RPBE//rev-vdW-DF2 gives the reaction of adsorbed MoI₄ with adsorbed SiH₃ to adsorbed MoI₃ and adsorbed SiH₃I on Mo/Si-terminated tetragonal MoSi₂(110) (remark: this method puts whole depositions too far uphill) a reaction energy (each species adsorbed separately) of 0.22 eV.
optB88-vdW//rev-vdW-DF2 predicts that the reaction NH3* + O* → NH2* + OH* on Ir(111) precovered with 6.8 CN per nm² (1.03 nm² surface supercell) (remark: not checked against measurements; the layer rearranges into a higher form than its reference, and a lower one may exist; the search may have missed a lower arrangement of the layer) has a reaction energy (each species adsorbed separately) of 1.00 eV.
r2SCAN+rVV10 predicts that the ligand transfer F* + Al(CH3)3 → CH3* + AlF(CH3)2, which hands CH3 to a top Hf atom (originally bonded to 5 F and 3 O; already with 1 CH3 in place of as many F) on fluorinated monoclinic HfO2(-111), with 18.3 F per nm² (1.31 nm² cell) (remark: not checked against measurements; a surface atom is also pulled from its site; the product has a lower form; the starting surface has a lower form; the surface is metastable, as it has a lower form) has a reaction energy (from the separated reactants to the separated products) of 1.14 eV and a desorption energy of the gaseous product of 2.61 eV.
r2SCAN+rVV10//rev-vdW-DF2 gives Al(CH₃CH(CH₂)CH₃)2(EtCp)_ads → Al(CH₃CH(CH₂)CH₃)(EtCp)_ads + CH₃CH(CH₂)CH₃_ads on the Al-terminated NiAl (100) surface (remark: this method puts whole depositions too far uphill; a bond is so stretched that an adsorbate may be little more than its pieces; an adsorbate's ring lies on the surface, and has nearly left its metal) a reaction energy (each species adsorbed separately) of -0.55 eV.
r2SCAN+rVV10//rev-vdW-DF2 predicts that the reaction Hf(CH3)Cp2* → HfCp2* + CH3* on Si-terminated HfSi(210) (axes b < c < a) (remark: this method puts whole depositions too far uphill) has a reaction energy (each species adsorbed separately) of 0.79 eV.
optB88-vdW//rev-vdW-DF2 gives SiFI₃(ads) → SiI₃(ads) + F(ads) on CoSi₂(110) with mixed Co/Si termination (remark: not checked against measurements) a reaction energy (each species adsorbed separately) of -0.84 eV.
optB88-vdW//rev-vdW-DF2 predicts that the reaction Rh(hfac)(CO)2* + O* → Rh(hfac)(CO)* + CO2* on Rh(100) (hfac: hexafluoroacetylacetonate) (remark: this method puts whole depositions too far uphill) has a reaction energy (each species adsorbed separately) of 0.64 eV.
rev-vdW-DF2//r2SCAN+rVV10 gives the etch step (*Ge)GeI3 → *GeI + GeI2(g) (GeI2 leaving; once the site has reacted with 2 HI) on Ge(100)(2×1) with two H atoms per dimer (one on each Ge) (1.28 nm² supercell) (remark: not checked against measurements; may include the relief of strain in an etched pit) a reaction energy (to the adsorbed products, before desorption) of 0.14 eV.
optB88-vdW//rev-vdW-DF2 predicts that SiClI(ads) → SiCl(ads) + I(ads) on Si-terminated Mo₅Si₃(110) (remark: not checked against measurements) has a reaction energy (each species adsorbed separately) of -0.58 eV.
rev-vdW-DF2 predicts that the reaction Al(MeCp)I2* → AlI2* + (MeCp)* on Al-terminated D023-ZrAl3(110) (remark: this method puts whole depositions too far uphill) has a reaction energy (each species adsorbed separately) of -0.10 eV.
rev-vdW-DF2 gives the elementary step *HCHO → *CH₂ + *O on Ru(0001) in the presence of 1.9 adsorbed MeCp per nm² (1.59 nm² surface supercell) (remark: not checked against measurements) a reaction energy (each species adsorbed separately) of -1.00 eV.
rev-vdW-DF2 gives the reaction cod* → cyclo[CH2CH2CHCHCH2CHCHCH]* + H* on Al/Cu-terminated θ-CuAl2(101) (cod: 1,5-cyclooctadiene) (remark: not checked against measurements) a reaction energy (each species adsorbed separately) of 0.02 eV.
rev-vdW-DF2 predicts that HCOOH* decomposition to CHOH* and O* on the (321) face of molybdenum carrying 1.8 acetylacetonate groups per square nanometer (1.67 nm² cell, acac: acetylacetonate) (remark: not checked against measurements; the layer has a lower arrangement that the search missed) has a reaction energy (each species adsorbed separately) of -1.13 eV.
optB88-vdW//rev-vdW-DF2 gives the reaction TiCp2* → Ti(cyclo[CCHCHCHCH])(Cp)* + H* on Si-terminated TiSi(210) (axes b < c < a) (remark: this method puts whole depositions too far uphill; the surface itself rearranges; an adsorbate's ring lies on the surface, and has nearly left its metal) a reaction energy (each species adsorbed separately) of -0.27 eV.
r2SCAN+rVV10//rev-vdW-DF2 gives the reaction Ni(cyclo[CCHCHCHCH])* → Ni* + cyclo[CCHCHCHCH]* on Ni/Si-terminated NiSi(010) (axes b < a < c) (remark: this method puts whole depositions too far uphill) a reaction energy (each species adsorbed separately) of -0.18 eV.
optB88-vdW//rev-vdW-DF2 gives H₂* dissociation to 2 H* on RuAl(100) (Al-terminated, 14.9 Al/nm² precoverage) (1.07 nm² surface supercell) (remark: not checked against measurements; the layer is metastable) a reaction energy (each species adsorbed separately) of -0.28 eV.
rev-vdW-DF2//r2SCAN+rVV10 gives the reaction Ta-N-H* + TiCl4 → Ta-N-TiCl3* + HCl (next cycle's ligand exchange; following N-H* + TaCl5 → N-TaCl4* + HCl and then N-TaCl4* + NH3 → N-TaCl3(NH2)* + HCl and then N-TaCl3(NH2)* + NH3 → N-TaCl2(NH2)2* + HCl and then N-TaCl2(NH2)2* + NH3 → N-TaCl(NH2)3* + HCl and then N-TaCl(NH2)3* + NH3 → N-Ta(NH2)4* + HCl; the grafted Ta is bonded to one NH of the surface) on β-Si₃N₄(0001) terminated with 6.0 NH₂ and 6.0 NH groups per nm² (1.50 nm² surface cell) (remark: not checked against measurements) a reaction energy (from the separated reactants to the separated products) of -0.35 eV, a reaction energy (from the separated reactants to the adsorbed products, before desorption) of -0.72 eV and a desorption energy of the gaseous product of 0.38 eV.
r2SCAN+rVV10//rev-vdW-DF2 predicts that the reaction AlH(hfac)* → AlH* + hfac* on Al/Cu-terminated η2-CuAl(001) (axes b < c < a) (hfac: hexafluoroacetylacetonate) (remark: this method puts whole depositions too far uphill) has a reaction energy (each species adsorbed separately) of 1.05 eV.
RPBE//rev-vdW-DF2 predicts that SiF₃N(CH₃)₂(ads) → SiF₂N(CH₃)₂(ads) + F(ads) on Ti₅Si₃(0001) with mixed Si/Ti termination (remark: not checked against measurements; the program warned about an electronic state) has a reaction energy (each species adsorbed separately) of -1.37 eV.
r2SCAN+rVV10 gives the reaction HCl(g) → Cl* + H* (dissociative adsorption; Cl goes to the Al rest atom and H to the Al adatom) at an adatom and the nearest rest atom (bare Al and bare Al) on clean AlN(0001)-(2×2) surface with Al adatoms (surface cell area 1.00 nm²) (remark: not checked against measurements) a reaction energy (from the separated reactants to the product) of -3.01 eV.
rev-vdW-DF2 on r2SCAN+rVV10 geometries predicts that the reaction Si-Si + HCl → Si-Cl + H-Si of one molecule with one Si-Si bond in silicon-rich hydrogenated amorphous silicon nitride (SiN:H) with 13% H (modelled as Si52N56H16) (at one 2.6 Å bond picked for a low product, with the attacked Si bonded to 2 N and 2 Si, and the leaving Si to 1 N and 3 Si at angles of 109°, 112° and 126° to the bond) (remark: the same calculation in r2SCAN+rVV10 missed its lab check on reaction energies; the glass is a bond-switching model; the molecule splits at another bond first) has a reaction energy (from the free gas and the empty glass, negative if favourable) of -0.77 eV.
RPBE//r2SCAN+rVV10 predicts that the reaction SiH2Cl2 → SiH2Cl* + Cl* (dissociative adsorption) on clean (110) surface of Cu (surface cell area 1.08 nm²) (remark: not checked against measurements; other bonds change too) has a reaction energy (from the separated reactants to the product) of -0.58 eV.
ωB97M-V//r2SCAN+rVV10 predicts that the etch step (*O)2(*S)SiF + HF(g) + NH3(g) → (*O)(*S)SiF2 + *OH + NH3(g) (HF breaking the Si-O back bond, with NH3 as the proton's relay; S in place of one of the site's O neighbours) on OH-covered SiO₂ (101) surface (α-cristobalite model) with 4.9 (Si-O)3Si-OH groups per nm² (surface unit cell of 1.63 nm²) (remark: not checked against measurements; the product is barely a minimum) has a reaction energy (from the separated reactants to the adsorbed products, before desorption) of -0.44 eV.
optB88-vdW//rev-vdW-DF2 predicts that Al(acac)Cl₂* → AlCl₂* + acac* on the Al-terminated Ni₂Al₃(10-11) surface (acac: acetylacetonate) (remark: this method puts whole depositions too far uphill) has a reaction energy (each species adsorbed separately) of 0.41 eV.